DFT results

formula, system, functional, remark, transition-state energy relative to the gas-phase reactant [eV]
splitting of surface-bound MoOCl4 into adsorbed MoOCl3 and one chlorine adatom on the silicon-terminated (112) face of tetragonal MoSi2 precovered with 12.1 oxygen atoms per square nanometer, 1.24 nm² cell, rev-vdW-DF2, this method missed its lab check on clean surfaces' barriers; the layer has a lower arrangement that the search missed; the surface itself rearranges; may include a further rebuilding of the surface; any barrier to entering the layer is left out; the top lies below the separated reactants or products, -1.63